Calculated properties

Formula; Space group; System; Theory; Remark; Result
LiZrPtIn; P4/nmm; -; PBEsol; without LO-TO splitting; highest-frequency Γ mode without LO–TO splitting 357 cm^-1
CH3Cl; P2_1/c; -; rVV10; without LO-TO splitting; highest-frequency Γ mode without LO–TO splitting 3108 cm^-1
Lu2ScAgO6; P-1; -; SevenNet-0 (machine-learned potential); -; "GH 62.88 GPa; E_Hill 163.4 GPa; ν_VRH 0.300; polycrystalline longitudinal elastic wave velocity vl 5.264 km/s; transverse elastic wave velocity in the polycrystal 2.816 km/s; elastic-constant Debye temperature TD 403.1 K"
La6GaPb2; Amm2; -; SevenNet-l3i5 (machine-learned potential); doubtful: it relaxed to a cell whose proportions differ from the given one's by over 8%; frequency of the lowest Γ-point optical mode (negative values denote imaginary frequencies) 28.39 cm^-1
FeAu; R-3m; ferromagnetic (0001) sheets with alternating magnetization; r2SCAN; -; net spin moment 0.00 μB per atom
SrPtS2O; Cmcm; -; PET-OMat-S (machine-learned potential); -; mean atomic volume 20.1 Å3/atom
NaInSe2; I-42d; -; HSE06; -; theoretical energy gap 2.43 eV
WReSeS3; -; 2D sheet; SOGGA; -; formation energy from the elements -0.56 eV per atom